Calculated properties

DFT-r2SCAN run on monolayer SnTe (SnS type), relaxed from an initially polar configuration at a biaxial strain of +4% (remark: not checked against measurements) finished: computed band gap = 1.29 eV
transition-state theory on optB88-vdW//r2SCAN+rVV10 run on amorphous SiO2 surface bearing 4.1 OH groups per nm², reaction O-H* + PH3 → O-PH2* + H2, cell footprint 1.45 nm², gas pressure set to 10 Pa (remark: r2SCAN+rVV10 missed its lab check on sticking probabilities; one patch of a glass that a learned potential made; the slab has a lower form) finished: Arrhenius activation energy of the reaction from the adsorbed state (250 °C) = 2.76 eV, log10 of the rate constant of the reaction from the adsorbed state in s⁻¹ (250 °C) = -15.6, log10 of the reverse rate constant in s⁻¹ (250 °C) = -12.6, log10 of the reaction probability per collision (250 °C) = -26.1